## otherwise H-covered Si(110), band of the Ge-Si stretch of SiH2 bonded to Cl and Ge (one mode per cell) at the reacting site before the step SiH2Cl* → SiH* + HCl(g) (at two bonded surface atoms (Ge-SiH2Cl and Ge-H)), 1.3 nm² cell
GGA-PBEsol results
remark: not checked against measurements; less sure, as it couples to atoms that were held
surface-normal component of the infrared intensity per cell: 0.1 km/mol

## α-cristobalite SiO2(101) with 4.9 single silanols per nm², band of the antisymmetric C-H stretch of CH3 bonded to Si (6 modes per cell) at the reacting site after the step O-H* + SiMe3(NMe2) → O-SiMe3* + HNMe2, 1.6 nm² cell
HSE06-D3(BJ) results
remark: not checked against measurements; the product may have lower forms
surface-normal component of the infrared intensity per cell: 14 km/mol

## β-phase Si3N4 (0001) surface with areal densities of 6.0 NH2/nm² and 6.0 NH/nm², band of the symmetric N-H stretch of weakly hydrogen-bonded NH2 bonded to Si (one mode per cell) at the reacting site after the step N-H* + RuCp2 → N-Ru(C5H5)* + CpH, cell area 1.5 nm²
r2SCAN+rVV10 results
remark: not checked against measurements; the product may have lower forms
surface-normal component of the infrared intensity per cell: 34 km/mol

## surface-hydroxylated α-Al2O3(0001) with bridge-bonded OH at an areal density of 15.3 nm⁻², band of the Al-O stretch of OH bonded to two Al (3 modes per cell) at the reacting site after the step O-SiMe3* + Al2Me6 → O-Al2Me5* + SiMe4 (earlier: SiMe3(NMe2) binds at O-H and loses NMe2 as HNMe2), cell area 1.4 nm²
r2SCAN+rVV10 results
remark: not checked against measurements; the product may have lower forms; less sure, as it couples to atoms that were held
surface-normal component of the infrared intensity per cell: 61 km/mol